Computed values

BaNi₂SiO₆ [P2₁/m, no. 11] was studied in r2SCAN+U, where its E_f equals -2.11 eV/atom. Ba₂Sr₆Ti₅Re₃O₂₄ [R-3, no. 148] was studied in r2SCAN+U, where its E_f equals -3.06 eV/atom. Within r2SCAN, BaCaPtAs₂ [C2/m, no. 12] (without spin polarization) is found to have an E_f of -1.13 eV/atom. Fe₃Cu₅ [C2/m, no. 12] was studied in r2SCAN, where its E_f equals 0.05 eV/atom.